## Ru$_{2}$Co$_{5}$Cu$_{5}$ [P3m1, trigonal], Ni atom occupying a Cu lattice site (site 3 of 5), 20% Ni doping
PBEsol results
density of states within about 0.4 eV of the Fermi energy: 1.006 states/eV per atom
near-E$_{F}$ spin polarization: -18.67 %
cell spin magnetic moment: 6.889 Bohr magnetons
largest on-site spin moment: 1.669 Bohr magnetons

## CaGeO3 [R-3], (11-20) surface, 5.2 Å film
HSE06 results
VBM depth below vacuum: 7.11 eV

## FeSbSe [P21/c], (010) surface, 12.1 Å film
r2SCAN+rVV10 results
remark: doubtful: it includes the strain energy of another functional's geometry
surface energy per unit area: 1.23 J/m2

## FrAsTeO6 [P312], neutral Li interstitial, 27-atom cell, from the pure elements
HSE06 results
remark: doubtful: it includes the strain energy of another functional's geometry
formation enthalpy: 1.42 eV

## Hf$_{2}$Ni(100) surface [I4/mcm, tetragonal], 9.5 Å slab
TM results
density of states within about 0.2 eV of the Fermi energy: 1.503 states/eV per atom

## Mn2Fe3Al3 [Immm], (010) surface, 3.9 Å film
PBEsol results
remark: doubtful
surface energy per unit area: 2.38 J/m2

## LiAgAl$_{2}$S$_{4}$ [I-4, tetragonal], P atom occupying a S lattice site, 1 in every 16 substituted
r2SCAN results
cell spin magnetic moment: 1 Bohr magnetons
largest on-site spin moment: 0.362 Bohr magnetons

## CoRuAg$_{3}$Cu$_{3}$ [P2/m, monoclinic]
r2SCAN results
density of states within about 0.4 eV of the Fermi energy: 0.494 states/eV per atom
near-E$_{F}$ spin polarization: -15.32 %
largest on-site spin moment: 2.046 Bohr magnetons

## CdHg$_{4}$S$_{2}$Se$_{3}$ [Imm2, orthorhombic], neutral Cd antisite on the Hg site (site 2 of 4), supercell of 30 atoms
r2SCAN results
mean radial displacement of the defect's first coordination shell (positive outward): -0.020 Å
maximum host-atom displacement Δr$_{max}$: 0.020 Å

## SrPtGa [P63/mmc], Cd substituting for Ga, 1 in 8
PBEsol results
ΔE$_{sub}$: 0.74 eV

## ZrTi$_{3}$Te$_{8}$, neutral Te monovacancy (next to 2 Ti and 1 Zr) in a sheet, supercell of 36 atoms
r2SCAN results
electron work function: 4.83 eV

## NbNi$_{2}$Al$_{3}$(110) surface [P4/mmm, tetragonal], 4.0 Å slab
PBEsol results
density of states within about 0.2 eV of the Fermi energy: 0.623 states/eV per atom

## TiPdIn [P63/mmc]
PET-OMAD-S (machine-learned potential) results
lowest zone-center optical phonon frequency (negative if imaginary): 56.63 cm-1

## Hg$_{2}$SeTe [R3m, rhombohedral], neutral Se self-interstitial, supercell of 32 atoms
HSE06 results
calculated maximum bandgap in the neighbourhood of the Fermi energy: 0.599 eV
calculated energy of the lowest unoccupied state relative to the highest occupied state: 0.599 eV

## Ni$_{2}$CuSn$_{4}$(0001) surface [R-3m, rhombohedral], 8.6 Å slab
PBEsol+DMFT results
calculated bandgap: 0.00 eV

## BaCu$_{2}$PdO$_{4}$ [Ama2, orthorhombic]
PBEsol results
V/N: 12.5 A^3/atom

## Ba2SiO2S2 [P21/m], As substituting for S (5-fold site), 1 in 8
PBEsol+D3(BJ) results
remark: doubtful: it includes the strain energy of another functional's geometry
ΔE$_{sub}$: 3.59 eV

## Ti$_{2}$RhC(11-20) surface [R-3m, rhombohedral], 8.9 Å slab
PBEsol results
surface energy per unit area: 2.61 J/m2

## InGa3N2As2 [Pm], neutral Ga vacancy (site 1 of 3), 32-atom cell, from the pure elements
PET-OMat-S (machine-learned potential) results
formation enthalpy: 1.82 eV

## TiNb2 [I4/mmm], (101) surface, 12.4 Å film
PBEsol results
calculated bandgap: 0.00 eV

## ZrNi2Si3 [C2/m], Sb substituting for Si (5-fold site), 1 in 24
r2SCAN+SOC results
density of states within about 0.4 eV of the Fermi energy: 0.353 states/eV per atom

## BaBi2F12 [P-1]
SCAN0 results
remark: doubtful
calculated maximum bandgap in the neighbourhood of the Fermi energy: 5.931 eV

## CoPt$_{9}$Sn$_{2}$ [P4/mmm, tetragonal], neutral Co antisite on the Sn site, supercell of 24 atoms
PBEsol results
remark: not the ground state
density of states within about 0.4 eV of the Fermi energy: 1.030 states/eV per atom
near-E$_{F}$ spin polarization: -33.68 %
largest on-site spin moment: 2.212 Bohr magnetons

## PdZn$_{3}$(100) surface [I4/mmm, tetragonal], 9.4 Å slab
HSE06 results
remark: doubtful
density of states within about 0.2 eV of the Fermi energy: 0.205 states/eV per atom